{"formula": "Si(100)-(2×1):H with one H on each dimer atom", "case": "etch step (*Si)2(*SiH)GeF + HF(g) → (*Si)2GeF2 + *SiH2 (HF breaking the Ge-Si dimer bond; Ge in place of the reacting Si atom), 1.18 nm² surface cell", "xc": "transition-state theory on ωB97M-V//r2SCAN+rVV10 with a CCSD(T) cluster correction", "remark": "r2SCAN+rVV10 missed its lab check on barriers", "log10 of the rate of crossing the barrier in s⁻¹ (from the gas at 1 Torr, per free site, 25 °C)": -20.5, "log10 of the rate of crossing the barrier in s⁻¹ (from the gas at 1 Torr, per free site, 250 °C)": -10.3, "log10 of the rate of crossing the barrier in s⁻¹ (from the gas at 1 Torr, per free site, 600 °C)": -4.8, "log10 of the rate constant of crossing the barrier in s⁻¹ (from the adsorbed state, 25 °C)": -17.2, "log10 of the rate constant of crossing the barrier in s⁻¹ (from the adsorbed state, 250 °C)": -4.4, "log10 of the rate constant of crossing the barrier in s⁻¹ (from the adsorbed state, 600 °C)": 2.5}